Computed values

ωB97X-D3(BJ) gives the product complex of the gas-phase ligand exchange InCl3 + SiH2I2 → InCl2I + SiH2ClI (singlet) an interatomic distance R(In-Cl) for the bond cleaved during the reaction of 3.97 Å, an In–Cl Mayer BO (bond cleaved in the reaction) of 0.00, an interatomic distance R(Si-I) for the bond cleaved during the reaction of 4.02 Å, a Si–I Mayer BO (bond cleaved in the reaction) of 0.02, an In-I bond distance (bond that forms during the reaction) of 2.61 Å and a MBO(In–I) for the bond formed during the reaction of 1.04.